Calculated properties

Q: What does GW (G0W0@PBE) give for rock salt NaCl in Fm-3m (on the lattice of AgCl)?
A: The theoretical Eg is 8.49 eV.
When unstrained NaCl (NaCl type, Fm-3m) is measured, the band gap is 8.5 eV.

Q: What does GW (G0W0@PBE) give for zinc-blende GaAs in F-43m?
A: The theoretical Eg is 1.34 eV.
In the lab, it shows a band gap of 1.43 eV (sphalerite, at Γ).

Q: What does HSE03 give for wurtzite zinc monosulfide (+0.8% biaxial strain in the (0001) plane)?
A: The theoretical Eg is 3.31 eV.
When unstrained ZnS (2H, P63mc) is measured, the band gap is 3.91 eV (2 K, gap at Gamma).

Task: estimate the GW (G0W0@PBE) result for rock salt caesium chloride in Fm-3m.
Answer: theoretical Eg 7.55 eV
Measurements on CsCl (Pm-3m) find a band gap of 8.3 eV.

Q: What does HSE06@PBE give for 3C-carborundum (+1.5% biaxial strain in the (110) plane)?
A: The theoretical Eg is 2.15 eV.
As measured, unstrained SiC (3C, F-43m) has a band gap of 2.36 eV (approximate).

Q: What does PBE+D4 give for rock salt sodium bromide in Fm-3m?
A: The theoretical Eg is 4.13 eV.
When it is measured, the band gap is 7.5 eV (NaCl structure, approximate value).

Q: What does optB88-vdW give for AlBN2 in R3m (-0.8% biaxial strain in the (0001) plane)?
A: The theoretical Eg is 3.40 eV.

Q: What does HSE06@PBE give for antifluorite dipotassium monosulfide (+3% uniaxial strain along [111])?
A: The theoretical Eg is 3.30 eV.

Q: What does DFT (PBE) give for yttrium hypocarbide (Y2C) in R-3m (+4.5% biaxial strain in the (0001) plane, other dimensions held)?
A: The theoretical Eg is 0.00 eV.
In experiments on unstrained Y2C (R-3m), the band gap is 0 eV (metallic, no gap).

Q: What does GW (G0W0@PBEsol) give for B1 lead monosulfide?
A: The theoretical Eg is 0.77 eV.
Experimentally, PbS (Fm-3m) has a band gap of 0.42 eV (NaCl type, 300 K, direct).

Task: estimate the DFT (PBE) result for ScInN2 in R3m.
Answer: theoretical Eg 1.23 eV

Task: estimate the GLLB-SC result for cubic indium monophosphide in F-43m.
Answer: theoretical Eg 1.47 eV
Experiment gives InP (F-43m) a band gap of 1.34 eV (zinc blende, 300 K).